| Formula | Symmetry | Theory | net magnetic moment μ [μB/atom] |
|---|---|---|---|
| Co3Ni2Cu3Al8 intermetallic | Pmm2 | SCAN | 0.12 |